DFT results

crystal; symmetry; method; result
2H-AgAlO2; -; DFT (r2SCAN); "theoretical density 6.29 g/cm³; decomposition energy ΔE_d (compound minus competing phases) -59 meV per atom; atomization energy per atom 5.22 eV/atom"
trigonal F6MnSi; P-31c; r2SCAN+U; "theoretical density 3.60 g/cm³; decomposition energy ΔE_d (compound minus competing phases) 8 meV per atom"
tetragonal Co3Ge2Mn2Ni; I-42d; DFT-PBE; "theoretical density 8.51 g/cm³; decomposition energy ΔE_d (compound minus competing phases) 24 meV per atom; atomization energy per atom 4.60 eV/atom; DOS(E_F) 0.57 per eV per atom"
cubic Al2CrTc; Fm-3m; DFT (r2SCAN); "theoretical density 6.01 g/cm³; atomization energy per atom 4.55 eV/atom; DOS(E_F) 0.48 per eV per atom"